Simulation summary

At the PBEsol level, La5ScO9 (space group Cm) (remark: doubtful: the cell and its end members may not have kept one structure) shows an energy of mixing ΔE_mix (reference states: Sc2O3 and La2O3, both in space group C2/m) of 35.72 meV per atom.